Simulation summary

compound  space group  functional  density of states at the Fermi energy [per eV per atom]
Ag₃F₂  I4/mmm, tetragonal  r2SCAN meta-GGA  0.090
Al₃Ga₃Nb₂  P4̄m2, tetragonal  r2SCAN meta-GGA  0.15
SrCaCuGeSi2  Fmmm  r2SCAN meta-GGA  0.13
NpPdCsTe₃  P2₁/m, monoclinic  r²SCAN+rVV10  0.29